Simulation summary

Within r2SCAN with HSE06's shift, amorphous Sb19Ge5Te76 (remark: a learned potential made the glass) is found to have an index of refraction at 1550 nm of 5.043.

a-Hf0.67Al0.33O1.835 was studied in r2SCAN+rVV10 (remark: a learned potential made the glass), where its harmonic cV at 500 K equals 0.393 J/(g K) and its harmonic cV at 600 K equals 0.408 J/(g K).